{"compound": "the reaction OC(O)CHCO* → CHC(O)O* + CO* on Rh(100)", "method": "r2SCAN+rVV10//rev-vdW-DF2", "remark": "not checked against measurements", "reaction energy (each species adsorbed separately) [eV]": -0.20}
{"compound": "SiC", "space_group": "F-43m", "system": "in shear on (110) along [001], other stresses relaxed", "method": "DFT (r2SCAN)", "remark": "not checked against measurements", "engineering shear strain at the peak stress [%]": 26.2}
{"compound": "HfO2/SiO2 on Si0.75Ge0.25(001) pseudomorphically strained to Si", "system": "Si atom (bonded to 2 H at 1.48 to 1.49 Å, 1 O at 1.64 Å and 1 Ge at 2.39 Å; bonded to the added H; 0.1 Å into the amorphous SiO2 from the Si0.75Ge0.25/SiO2 interface at the channel's lower face) at interstitial H (charge +1; 1.4 Å into the amorphous SiO2 from the Si0.75Ge0.25/SiO2 interface at the channel's lower face) in a stack", "method": "PBEsol ΔSCF on HSE06 geometries", "remark": "atoms' shifts narrowly missed their lab check; one small model of the interface; the alloy is an ordered stand-in; not converged with the cell's size; the frozen core made Si's shifts 12% too large in test molecules; includes this model's interface dipole", "core-level Si 2p binding-energy shift (relative to the mean line inside the Si0.75Ge0.25 without the defect) [eV]": 1.09, "initial-state part of the Si 2p shift (relative to the mean line inside the Si0.75Ge0.25 without the defect) [eV]": 0.54, "final-state (screening) part of the Si 2p shift (relative to the mean line inside the Si0.75Ge0.25 without the defect) [eV]": 0.55}
{"compound": "reaction Co(CH2CHCH2)(CO)3(g) + 3/2 HCHO(g) → Co(s) + 3/2 C2H2(g) + 9/2 CO(g) + 5/2 H2(g)", "method": "RPBE//rev-vdW-DF2", "remark": "this method missed its lab check, putting depositions too far uphill", "electronic reaction energy [eV]": 5.86, "reaction free energy with each gas at 1 bar (200 °C) [eV]": 1.17, "reaction free energy with each gas at 1 bar (300 °C) [eV]": 0.34, "reaction free energy with each gas at 1 bar (400 °C) [eV]": -0.48}
{"compound": "wurtzite AlN with Zn on 8.33% of the cation sites and Hf on 8.33% of the cation sites", "system": "(0001) film at -1% biaxial strain, one quasi-random Al40Zn4Hf4N48 cell, uniform polarization reversal through the layered hexagonal structure", "method": "r2SCAN+rVV10", "volume per cation site (at the transition state) [Å³]": 19.46, "c/a ratio (at the transition state)": 1.465, "theoretical band gap (at the transition state) [eV]": 2.53}
{"compound": "bare hexagonal La2O3(0001)", "system": "ordered monolayer of the thiol C12H26S (R-SH → RS* + H*, R = dodecyl, H* on a surface anion), 3.74 molecules per nm², 2 per cell", "method": "r2SCAN+rVV10 on rev-vdW-DF2 geometries", "remark": "not checked against measurements; includes a rearrangement of the surface", "reaction energy per molecule (from the uncoated surface and the gas, negative if favourable) [eV]": -2.44}
{"compound": "adsorbate-free Ir(111) surface", "system": "ordered monolayer of the carboxylic acid C7HF5O2 (R-COOH → RCOO* + ½ H2, R = pentafluorophenyl), 3.93 × 10¹⁴ molecules/cm², 2 per cell", "method": "optB88-vdW on rev-vdW-DF2 geometries", "remark": "not checked against measurements; noisy by about 0.05 eV", "work function of the uncoated surface [eV]": 5.77}
{"compound": "a-InGaZnO (In:Ga:Zn = 5:1:3)", "system": "Zn atom (bonded to 4 O at 1.95 to 2.10 Å), pristine, quenched model 6", "method": "r2SCAN with semicore states", "remark": "such values missed their lab check; a learned potential made the glass", "quadrupole coupling C_Q of ⁶⁷Zn [MHz]": 19.3}
{"compound": "magnesium oxide", "space_group": "Fm-3m, #225", "system": "v_{Mg}-Ti_{Mg} associate, charge -2, spin 1, about C2v symmetry, nucleus: O with 5 Mg at 2.02 to 2.11 Å and 1 Ti at 2.20 Å, 2.2 Å from the atom with the most spin, mean of 2 alike", "method": "r2SCAN on HSE06 geometries", "quadrupole coupling eQVzz/h of ¹⁷O [MHz]": -0.28, "net spin on the atom (in its Voronoi cell) [electrons]": 0.060}
{"compound": "the gas-phase abstraction Pt(CH3)2(cod) + NH2 → Pt(CH2)(CH3)(cod) + NH3", "system": "cod: 1,5-cyclooctadiene", "method": "PBE0-D3(BJ)//ωB97X-D3(BJ)", "remark": "the same calculation in ωB97M-V missed its lab check on activation energies", "activation enthalpy at 298 K (from separated reactants, doublet path) [kJ/mol]": 2.8}
{"compound": "bare (0001) surface of α-Al2O3", "system": "ordered monolayer of the carboxylic acid C7H5F9O2 (R-COOH → RCOO* + H*, R = 1H,1H,2H,2H-perfluorohexyl, H* on a surface anion)", "method": "r2SCAN+rVV10 on rev-vdW-DF2 geometries", "remark": "this kind of calculation missed its lab check; at one density or more, includes a rearrangement of the surface; at one density or more, a surface atom has sunk, which raises the work function, and another form may be as low", "packing density with the lowest energy per molecule (out of 2.04, 2.56 and 3.41) [molecules/nm²]": 2.04}
{"compound": "gaseous PbF3", "system": "name: lead trifluoride", "method": "G0W0@ωB97X-D3(BJ)//ωB97X-D3(BJ)", "remark": "not checked against measurements", "binding energy of occupied level 7 (counted from the highest, with levels of like energy grouped) [eV]": 18.2, "binding energy of occupied level 8 (counted from the highest, with levels of like energy grouped) [eV]": 19.0, "binding energy of occupied level 9 (counted from the highest, with levels of like energy grouped) [eV]": 35.2, "binding energy of occupied level 10 (counted from the highest, with levels of like energy grouped) [eV]": 35.9}